DFT results

r2SCAN+rVV10 run on YAsS₃ (Ama2, #40) finished: bulk/shear modulus ratio = 2.16, compressional wave velocity = 3.46 km/s, speed of sound (transverse waves) = 1.85 km/s, average sound velocity = 2.06 km/s, θ_Debye = 205 K, minimum phonon thermal conductivity = 0.44 W/m·K
r2SCAN run on strontium lanthanum boride (Sr₃LaB₂₄) (Cmmm, #65) (remark: metallic, and in good metals electrons carry most of the heat) finished: bulk/shear modulus ratio = 1.29, compressional wave velocity = 9.33 km/s, speed of sound (transverse waves) = 5.77 km/s, average sound velocity = 6.36 km/s, θ_Debye = 868 K, minimum phonon thermal conductivity = 2.4 W/m·K
r2SCAN+rVV10 run on manganese tin sulfide (MnSnS₄) (P2/m, #10) finished: bulk/shear modulus ratio = 1.62, compressional wave velocity = 4.13 km/s, speed of sound (transverse waves) = 2.41 km/s, average sound velocity = 2.67 km/s, θ_Debye = 289 K, minimum phonon thermal conductivity = 0.66 W/m·K
r2SCAN+rVV10 run on Ca2SnS (R-3m) (remark: metallic, and in good metals electrons carry most of the heat) finished: bulk/shear modulus ratio = 1.61, compressional wave velocity = 4.97 km/s, speed of sound (transverse waves) = 2.90 km/s, average sound velocity = 3.21 km/s, θ_Debye = 320 K, minimum phonon thermal conductivity = 0.67 W/m·K